{"compound": "Si2Ti", "space_group": "No. 63", "system": "Ti self-interstitial (Ti(i)), non-split, open-site interstitial, lowest E_f of those found", "method": "r2SCAN + dilute-defect thermodynamics", "remark": "not checked against measurements", "effective (Arrhenius) formation energy at 300 °C (stoichiometric crystal) [eV]": 5.91, "effective (Arrhenius) formation energy at 300 °C (0.2 at.% excess Si) [eV]": 6.81, "effective (Arrhenius) formation energy at 300 °C (0.2 at.% excess Ti) [eV]": 4.23}
{"compound": "anatase (O2Ti)", "system": "defect pair of a substitutional N impurity at the O site and the H interstitial (N(O)–H(i)), charge 0, atom: Ti with 5 O at 1.89 to 2.01 Å, 1 N at 2.00 Å and 1 H at 2.38 Å, 2.0 Å from the defect", "method": "r2SCAN ΔSCF", "remark": "such values missed their lab check, which had only other elements", "core-level Ti 2p binding-energy shift (relative to the perfect crystal) [eV]": -0.32, "initial-state part of the Ti 2p shift (relative to the perfect crystal) [eV]": -0.26, "final-state (screening) part of the Ti 2p shift (relative to the perfect crystal) [eV]": -0.06}
{"compound": "amorphous oxide with a metal composition of In:Ga:Zn = 3:1:2", "system": "O atom (bonded to 3 In and 1 Ga at 1.89 to 2.32 Å), quenched structure 6, no defects", "method": "LAK on r2SCAN geometries", "remark": "such values missed their lab check; a learned potential made the glass", "quadrupole coupling C_Q of ¹⁷O [MHz]": 1.51}
{"compound": "diamond cubic Si", "system": "Pd on a lattice site (Pd(Si)), charge +1, spin 1/2, about C3v symmetry, nucleus: Si with 4 Si at 2.34 to 2.37 Å, 6.1 Å from the atom with the most spin, mean of 3 alike", "method": "DD-PBE0 on HSE06 geometries", "remark": "the isotropic part lacks core polarization", "isotropic ²⁹Si hyperfine coupling a [MHz]": -16.8, "axial ²⁹Si hyperfine coupling b (A∥ = a + 2b) [MHz]": -4.31}
{"compound": "clean (001) surface of germanium with 2×1 periodicity", "system": "reaction Te (adatom) + Ge (top layer) → Te (top layer) + Ge (adatom) (incorporation of an adatom), surface cell area 2.56 nm²", "method": "r2SCAN+rVV10", "mean length of the Te atom's bonds to the host (as an adatom) [Å]": 2.60, "mean length of the Te atom's bonds to the host (in the top layer) [Å]": 2.74}
{"compound": "bare (110) face of tungsten", "system": "methoxo(methyl)bis(methylcyclopentadienyl)hafnium adsorbed on a full inhibitor layer of bis(dimethylamino)dimethylsilane (bound by SiMe2(NMe2)2 → SiC4H12N* + C2H6N*; 1.3 per nm²), 1.48 nm² surface unit cell", "method": "optB88-vdW//r2SCAN+rVV10", "remark": "not checked against measurements", "molecular adsorption energy (negative if bound) [eV]": -0.97}
{"compound": "gaseous Al2(NHtBu)2Cl4 in the saturated vapor over solid Al2(NHtBu)2Cl4", "system": "molecular solid, P21/c, 2 f.u. per primitive cell, assumed isostructural with the gallium analogue", "method": "r2SCAN-D4//rev-vdW-DF2", "remark": "the same calculation in rev-vdW-DF2 missed its lab check on differences between like compounds; melting and decomposition are ignored; this method overstates metal-organics' vapor pressures, on average over tenfold; a very soft mode may overstate the entropy and pressure", "mole fraction (at the temperature where the vapor pressure is 1 Torr)": 1}
{"compound": "In(acac)3 adsorbed on α-cristobalite SiO2(101) with 4.9 single silanols per nm²", "system": "0.61 intact molecules per nm²", "method": "rev-vdW-DF2//r2SCAN+rVV10", "remark": "the same calculation in r2SCAN+rVV10 missed its lab check", "adsorption energy (negative if bound) [eV]": -1.35}